Relaxed structures from a DFT study of an O vacancy near the interface of amorphous SiO2 on β-Ga2O3(-201)

They can include metastable forms and reference structures, such as a clean host or a free molecule. Learned potentials proposed many of the starting structures, and made any amorphous part.

A reaction's end (Ga60HO155Si33, charge +1), relaxed in HSE06:
249
Lattice="10.5862 0 0 0.3246 10.5813 0 0 0 27.0751" pbc="T T T"
Ga 4.098 6.851 0.294
Ga 7.992 0.62 0.359
Ga 10.253 2.924 0.652
Ga 1.747 4.79 0.692
O 9.768 1.145 0.849
O 3.497 5.193 0.851
O 5.81 7.199 0.917
O 8.041 9.428 0.904
O 1.415 3.056 1.124
O 8.965 6.565 1.06
O 2.067 0.343 1.217
Ga 6.372 8.863 1.311
O 10.759 8.909 1.275
O 6.939 1.661 1.412
O 3.036 8.017 1.389
O 4.106 2.408 1.49
O 6.28 4.506 1.478
O 5.135 10.132 1.542
O 9.064 3.887 1.596
O 0.829 5.997 1.709
Ga 4.542 4.118 2.215
Ga 0.138 0.108 2.274
Ga 5.311 1.241 2.328
Ga 7.429 3.259 2.294
Ga 6.565 6.134 2.342
Ga 9.025 8.489 2.275
Ga 2.463 2.122 2.405
Ga 1.479 7.572 2.422
Ga 3.512 9.634 2.407
Ga 9.68 5.492 2.541
O 7.184 8.038 2.979
O 0.771 1.552 3.313
O 1.698 9.336 3.334
O 9.512 10.085 3.265
O 2.963 3.708 3.406
O 5.062 5.709 3.401
O 10.022 7.314 3.423
O 3.462 0.769 3.46
O 5.772 2.899 3.459
O 7.941 5.358 3.462
O 6.343 0.142 3.656
O 8.511 2.314 3.671
O 4.51 8.574 3.694
O 10.697 4.414 3.757
O 2.299 6.57 3.809
Ga 8.018 0.636 4.157
Ga 10.212 2.711 4.194
Ga 1.827 4.849 4.231
Ga 6.171 9.081 4.243
Ga 4.026 6.904 4.264
Ga 1.544 9.433 5.217
Ga 3.395 0.959 5.292
Ga 5.579 3.103 5.257
Ga 7.764 5.233 5.293
Ga 9.932 7.331 5.28
O 5.068 1.438 5.885
O 7.259 3.571 5.888
O 9.441 5.675 5.912
O 1.012 7.799 5.875
O 3.204 9.871 5.871
O 0.055 0.048 6.016
O 7.88 0.733 6.048
O 6.575 6.42 6.041
O 8.724 8.519 6.001
O 2.249 2.158 6.09
O 10.077 2.825 6.078
O 4.431 4.271 6.094
O 1.667 4.94 6.106
O 3.841 7.054 6.117
O 6.008 9.183 6.078
Ga 9.395 10.053 6.999
Ga 6.082 0.382 7.088
Ga 0.685 1.579 7.064
Ga 8.288 2.474 7.076
Ga 2.879 3.693 7.101
Ga 10.491 4.568 7.105
Ga 5.036 5.811 7.093
Ga 2.068 6.692 7.088
Ga 7.192 7.929 7.072
Ga 4.224 8.822 7.118
O 7.604 9.698 8.047
O 9.478 1.228 8.091
O 1.087 3.333 8.146
O 3.262 5.44 8.124
O 0.516 6.11 8.135
O 5.44 7.583 8.102
O 2.672 8.229 8.123
O 4.867 10.375 8.146
O 6.754 1.875 8.192
O 8.927 3.973 8.17
O 1.672 0.513 8.33
O 6.072 4.758 8.339
O 8.221 6.858 8.327
O 10.373 8.983 8.274
O 3.896 2.642 8.383
Ga 9.921 7.302 8.842
Ga 3.351 0.969 8.939
Ga 5.58 3.094 8.939
Ga 7.757 5.177 8.902
Ga 1.483 9.413 8.851
Ga 9.346 1.343 9.922
Ga 5.261 7.708 9.948
Ga 7.454 9.809 9.855
Ga 0.956 3.435 10.004
Ga 3.12 5.55 9.968
O 4.8 6.019 10.497
O 6.977 8.132 10.455
O 9.127 10.259 10.463
O 0.408 1.79 10.582
O 2.625 3.898 10.604
O 2.004 6.791 10.744
O 9.782 7.347 10.718
O 4.191 8.94 10.732
O 1.276 9.431 10.695
O 3.157 1.137 10.77
O 5.609 3.271 10.809
O 7.635 5.234 10.795
O 10.37 4.617 10.859
O 6.169 0.203 11.11
O 8.34 2.355 11.207
Ga 7.966 7.046 11.65
Ga 0.491 6.191 11.679
Ga 2.645 8.391 11.702
Ga 10.183 9.156 11.664
Ga 5.723 4.978 11.81
Ga 1.44 0.716 11.888
Ga 8.823 4.15 11.888
Ga 3.503 2.842 12.001
Ga 4.55 10.499 11.987
Ga 6.407 2.034 12.054
O 10.345 0.178 12.646
O 8.556 8.651 12.6
O 6.36 6.543 12.667
Ga 7.267 9.894 12.741
O 2.865 10.014 12.69
O 4.722 1.62 12.751
O 4.182 4.455 12.827
O 0.642 7.853 12.838
Ga 9.145 1.472 12.9
O 1.907 2.315 12.909
O 8.995 5.892 12.918
O 1.409 5.151 12.986
O 3.558 7.296 12.992
O 6.911 3.678 13.173
O 7.468 0.946 13.306
O 9.692 3.153 13.307
O 5.623 9.418 13.268
Ga 3.059 5.683 13.62
Ga 5.245 7.681 13.621
Ga 0.843 3.55 13.741
Si 8.508 6.361 14.452
Si 0.558 7.85 14.478
H 7.491 7.391 14.59
Si 6.982 3.762 14.844
O 1.694 6.826 15.029
O 0.867 9.339 14.958
O 9.809 7.131 15.061
O 7.946 5.029 15.182
O 5 7.233 15.342
O 0.773 4.189 15.444
O 7.606 2.429 15.504
O 5.509 3.952 15.512
O 9.275 0.357 15.632
O 3.176 5.154 15.662
Si 1.537 5.484 15.968
Si 0.491 10.403 16.114
O 1.173 1.088 16.305
Si 8.105 1.192 16.409
O 3.225 2.78 16.412
Si 4.192 4.064 16.424
Si 4.95 7.995 16.731
O 3.986 9.318 16.8
O 6.867 0.299 16.935
O 6.476 8.421 17.124
Si 2.153 1.948 17.299
O 0.977 5.945 17.373
O 0.513 9.502 17.44
O 8.906 1.7 17.702
O 4.503 4.529 17.943
O 4.313 7.081 17.92
Si 6.795 9.725 18.024
O 3.108 1 18.16
O 8.106 4.113 18.188
O 1.333 2.872 18.346
Si 3.857 10.046 18.259
O 9.17 6.386 18.709
Si 4.9 5.873 18.805
O 6.499 6.087 18.823
Si 0.201 6.242 18.77
O 5.392 10.018 18.832
Si 8.453 2.696 18.868
Si 1.017 9.169 18.941
O 8.034 9.477 19.037
Si 7.927 5.428 19.115
O 2.612 9.403 19.095
O 0.778 7.625 19.315
O 7.087 2.169 19.567
Si 0.64 3.397 19.727
O 0.578 5.009 19.715
O 9.73 2.797 19.845
O 10.586 10.065 19.841
O 4.311 5.898 20.308
Si 9.038 9.772 20.282
O 7.935 4.939 20.652
O 8.135 0.436 21.108
Si 6.961 1.528 21.061
O 1.411 3.022 21.066
O 5.515 0.843 21.288
O 9.127 8.537 21.322
O 3.33 10.26 21.727
Si 4.403 5.58 21.918
Si 7.312 4.33 22.023
O 7.329 2.712 22.09
O 5.751 4.719 22.132
Si 4.154 0.793 22.163
O 3.567 2.277 22.152
Si 2.363 3.315 22.331
O 3.049 4.775 22.312
O 0.897 8.778 22.553
Si 9.84 8.64 22.779
Si 2.176 9.768 22.821
O 4.517 6.859 22.908
O 8.265 4.904 23.183
O 1.207 0.58 23.287
O 9.293 9.989 23.509
O 9.325 7.33 23.579
O 4.555 0.504 23.699
O 1.504 3.085 23.712
O 3.066 9.183 24.03
Si 8.265 6.213 24.129
O 6.73 6.637 24.238
Si 0.942 1.715 24.378
Si 5.219 7.171 24.369
O 5.526 8.751 24.649
Si 4.406 9.883 24.647
O 9.949 1.602 24.723
Si 9.008 0.256 24.881
O 7.692 0.753 25.642
O 8.7 5.808 25.615
O 4.287 6.668 25.574
O 1.682 1.419 25.804
O 9.92 9.729 25.931
O 4.083 10.454 26.13
O 10.802 7.247 26.316
O 1.797 9.374 26.336
Si 2.26 0.165 26.661
O 10.695 4.656 26.725
Si 0.361 8.795 26.698
Si 9.77 6.059 26.769

A reaction's end (Ga60HO155Si33, charge +1), relaxed in HSE06:
249
Lattice="10.5862 0 0 0.3246 10.5813 0 0 0 27.0751" pbc="T T T"
Ga 4.108 6.836 0.293
Ga 8.001 0.59 0.368
Ga 10.263 2.892 0.649
Ga 1.757 4.763 0.681
O 9.78 1.112 0.846
O 3.51 5.167 0.823
O 5.824 7.17 0.915
O 8.051 9.394 0.895
O 8.976 6.532 1.047
O 1.426 3.029 1.114
O 2.08 0.315 1.223
Ga 6.383 8.834 1.32
O 10.766 8.885 1.263
O 6.946 1.629 1.414
O 3.046 7.991 1.391
O 4.119 2.375 1.482
O 6.294 4.47 1.472
O 5.143 10.102 1.537
O 9.073 3.852 1.594
O 0.839 5.969 1.697
Ga 4.554 4.086 2.204
Ga 0.149 0.075 2.274
Ga 5.319 1.208 2.333
Ga 7.438 3.225 2.298
Ga 6.577 6.1 2.335
Ga 9.036 8.458 2.268
Ga 2.475 2.091 2.398
Ga 1.488 7.541 2.418
Ga 3.525 9.605 2.415
Ga 9.692 5.46 2.531
O 7.199 8.004 2.977
O 0.783 1.523 3.304
O 1.703 9.304 3.328
O 9.524 10.05 3.26
O 2.975 3.68 3.386
O 5.072 5.675 3.387
O 10.031 7.281 3.414
O 3.478 0.739 3.461
O 5.783 2.863 3.459
O 7.953 5.325 3.456
O 6.359 0.1 3.65
O 8.523 2.274 3.668
O 10.709 4.383 3.749
O 4.529 8.538 3.688
O 2.311 6.535 3.797
Ga 8.031 0.597 4.161
Ga 10.224 2.68 4.185
Ga 1.842 4.814 4.221
Ga 4.038 6.869 4.252
Ga 6.188 9.043 4.251
Ga 1.539 9.398 5.215
Ga 3.41 0.914 5.299
Ga 5.598 3.049 5.262
Ga 7.778 5.2 5.288
Ga 9.937 7.298 5.272
O 5.088 1.384 5.885
O 7.277 3.537 5.88
O 9.456 5.638 5.91
O 1.022 7.753 5.86
O 3.207 9.822 5.851
O 0.053 0.013 6.012
O 7.886 0.688 6.048
O 8.73 8.475 6.011
O 2.26 2.117 6.086
O 10.092 2.794 6.067
O 4.447 4.221 6.089
O 1.697 4.891 6.094
O 6.595 6.378 6.053
O 3.855 7.002 6.103
O 6.014 9.134 6.082
Ga 9.383 10.022 7.016
Ga 6.088 0.331 7.123
Ga 0.692 1.54 7.062
Ga 8.297 2.433 7.066
Ga 2.898 3.643 7.102
Ga 10.513 4.513 7.084
Ga 5.054 5.758 7.084
Ga 2.097 6.64 7.064
Ga 7.197 7.901 7.095
Ga 4.23 8.778 7.103
O 9.49 1.205 8.08
O 1.096 3.298 8.149
O 3.295 5.396 8.131
O 0.556 6.043 8.106
O 5.439 7.519 8.095
O 2.68 8.179 8.1
O 7.596 9.643 8.087
O 4.841 10.329 8.115
O 6.771 1.85 8.166
O 8.945 3.927 8.175
O 10.397 8.94 8.235
O 1.684 0.479 8.317
O 8.235 6.803 8.338
O 3.905 2.599 8.385
O 6.066 4.705 8.356
Ga 9.961 7.248 8.742
Ga 1.502 9.379 8.811
Ga 3.362 0.929 8.946
Ga 7.755 5.115 8.883
Ga 5.59 3.025 8.959
Ga 9.33 1.331 9.918
Ga 5.261 7.631 9.933
Ga 0.935 3.41 10.011
Ga 3.167 5.483 9.974
Ga 7.417 9.78 9.951
O 6.964 8.046 10.444
O 9.138 10.236 10.38
O 0.39 1.768 10.579
O 2.602 3.869 10.624
O 4.829 5.968 10.591
O 9.897 7.261 10.619
O 2.051 6.735 10.749
O 4.187 8.858 10.702
O 1.299 9.401 10.651
O 5.946 0.319 10.797
O 3.125 1.124 10.769
O 5.595 3.182 10.818
O 7.604 5.199 10.794
O 10.335 4.561 10.935
O 8.284 2.256 11.271
Ga 8.177 7.024 11.4
Ga 10.221 9.204 11.587
Ga 0.541 6.15 11.657
Ga 2.636 8.37 11.675
Ga 5.749 4.831 11.83
Ga 1.473 0.704 11.9
Ga 4.649 10.426 11.911
Ga 6.406 1.758 11.977
Ga 3.528 2.746 11.982
Ga 8.758 4.091 11.967
O 8.627 8.614 12.356
O 10.37 0.163 12.627
O 2.927 9.978 12.645
O 4.735 1.535 12.769
O 4.171 4.361 12.816
O 0.66 7.913 12.82
O 1.904 2.298 12.927
O 8.786 5.943 12.917
Ga 9.066 1.348 12.963
O 1.353 5.141 13.027
O 6.265 6.375 12.99
O 3.45 7.251 13.046
O 6.884 3.619 13.145
O 5.687 9.325 13.162
O 7.459 0.593 13.325
O 9.635 3.059 13.34
Ga 3.049 5.572 13.557
Ga 7.489 9.292 13.599
Ga 0.785 3.503 13.736
Ga 5.067 7.732 13.7
Si 7.634 6.513 14.037
Si 0.583 8.114 14.441
Si 6.845 3.801 14.805
O 1.122 9.559 14.919
O 9.626 7.956 14.985
O 7.536 5.255 15.094
O 1.393 6.898 15.104
O 0.678 4.181 15.43
O 4.882 7.292 15.428
O 7.595 2.533 15.482
O 5.356 3.885 15.46
O 9.329 0.474 15.587
O 3.06 5.239 15.575
Si 1.395 5.508 15.928
H 9.497 8.002 15.936
Si 0.547 10.507 16.096
Si 8.131 1.295 16.369
Si 4.089 4.177 16.391
O 1.162 1.184 16.453
O 3.1 2.927 16.478
Si 4.899 8.113 16.779
O 3.978 9.467 16.799
O 6.916 0.355 16.88
O 6.449 8.517 17.1
Si 2.124 2.068 17.422
O 0.906 5.87 17.396
O 0.437 9.506 17.36
O 8.906 1.804 17.676
O 4.447 4.712 17.872
O 4.276 7.266 18.022
Si 6.795 9.818 17.997
O 3.158 1.153 18.234
O 8.047 4.189 18.178
Si 3.854 10.183 18.264
O 1.303 2.957 18.482
O 9.136 6.458 18.694
Si 4.859 5.992 18.814
O 6.462 6.186 18.811
Si 10.754 6.281 18.781
O 5.402 10.128 18.814
Si 8.409 2.771 18.852
Si 0.984 9.229 18.872
O 2.563 9.537 19.027
O 8.026 9.533 19.005
Si 7.881 5.509 19.102
O 0.784 7.68 19.244
O 7.05 2.2 19.531
Si 0.563 3.489 19.827
O 0.507 5.103 19.806
O 10.56 10.122 19.778
O 9.652 2.883 19.869
O 4.284 5.929 20.319
Si 9.025 9.824 20.257
O 7.883 5.02 20.636
Si 6.939 1.574 21.035
O 8.113 0.481 21.084
O 1.286 3.11 21.188
O 5.495 0.896 21.283
O 9.132 8.587 21.29
O 3.321 10.298 21.704
Si 4.385 5.614 21.93
Si 7.29 4.379 22.008
Si 4.127 0.847 22.147
O 3.519 2.322 22.101
O 7.323 2.763 22.05
O 5.726 4.744 22.14
O 3.031 4.818 22.343
Si 2.334 3.364 22.383
O 0.895 8.819 22.523
Si 9.839 8.678 22.754
Si 2.171 9.808 22.804
O 4.52 6.9 22.903
O 8.259 4.941 23.157
O 1.206 0.623 23.274
O 9.329 7.362 23.547
O 9.293 10.023 23.489
O 4.512 0.571 23.691
O 1.539 3.108 23.793
O 3.061 9.221 24.01
Si 8.274 6.245 24.112
O 6.743 6.68 24.232
Si 0.951 1.723 24.406
Si 5.232 7.217 24.357
O 5.536 8.803 24.59
Si 4.402 9.921 24.626
O 9.956 1.609 24.743
Si 9.021 0.255 24.884
O 8.721 5.818 25.586
O 4.307 6.721 25.567
O 7.704 0.732 25.651
O 1.683 1.39 25.822
O 9.95 9.706 25.9
O 4.096 10.452 26.125
O 0.235 7.223 26.307
O 1.821 9.343 26.34
Si 2.273 0.138 26.67
O 10.698 4.629 26.714
Si 0.378 8.772 26.689
Si 9.784 6.038 26.756
